monoclinic Sn$_4$Ge$_2$Se$_3$Te$_3$ (P2/m), -1% (001) biaxial strain
functional: LDA
volume: 26.1 A^3/atom

Hf2NbSn (Cmcm)
functional: r²SCAN+SOC
volume: 20.5 A^3/atom

hexagonal SrHOCl (P6$_3$mc), +2.25% (11$\bar{2}$0) biaxial strain
functional: mBJ
electron band mass: 0.51 m_0

orthorhombic lithium tetraselenophosphate (Pmn2$_1$)
functional: HISS
remark: doubtful
electron band mass: 0.62 m_0

orthorhombic FeRuN$_4$ (P2$_1$2$_1$2)
functional: HSE06
DOS near E$_F$ (about ±0.4 eV): 0.175 states/eV per atom

RuWPtAl (F-43m)
functional: RPA@PBEsol
remark: doubtful: it includes the strain energy of another functional's geometry
heat of formation: 0.02 eV per atom

rhombohedral In$_4$Ga$_3$P$_3$As$_4$ (R3m), under 4.5 GPa
functional: PBEsol
volume: 23.2 A^3/atom

rhombohedral Hf$_3$Ru$_4$Sb (R$\bar{3}$m)
functional: BEEF-vdW
calculated electronic band gap: 0.00 eV

Lu2Ni2O7 (Fd-3m)
functional: BEEF-vdW
bulk modulus K: 181 GPa

Ag2CuS2 (P21/c)
functional: PET-OMAD-S (machine-learned potential)
heat of formation: -0.08 eV per atom

hexagonal Ti$_5$Ge$_3$C (P6$_3$/mcm)
functional: r2SCAN
heat of formation: -0.86 eV per atom

orthorhombic Hf$_2$Zr$_4$MnSn$_2$ (Amm2)
functional: MACE-MPA-0 (machine-learned potential)
remark: doubtful: it relaxed to a cell whose proportions differ from the given one's by over 8%
Hill shear modulus: 45.30 GPa
aggregate Young's modulus Y (VRH): 118.0 GPa
Hill-averaged Poisson ratio: 0.302
polycrystalline longitudinal sound velocity: 4.269 km s⁻¹
polycrystalline shear wave velocity: 2.273 km s⁻¹
θ$_D$^el: 272.6 K